Calculated properties

* scandium tin antimonide Sc2SnSb (space group R-3m, rhombohedral), fixed Sc2SnAs cell: HISS (remark: without LO-TO splitting) highest phonon wavenumber at q = 0 (without LO–TO splitting) 301 cm-1
* Sc5SbP4 (space group Immm): MACE-MPA-0 (machine-learned potential) (remark: without LO-TO splitting) highest phonon wavenumber at q = 0 (without LO–TO splitting) 325 cm-1
* tetrataenite (NiFe), +3% [100] uniaxial strain: HSE06 (remark: without LO-TO splitting) highest phonon wavenumber at q = 0 (without LO–TO splitting) 249 cm-1
* ordered AlP0.6As0.2Sb0.2 (space group R3m, rhombohedral): MACE-MPA-0 (machine-learned potential) (remark: without LO-TO splitting) highest phonon wavenumber at q = 0 (without LO–TO splitting) 441 cm-1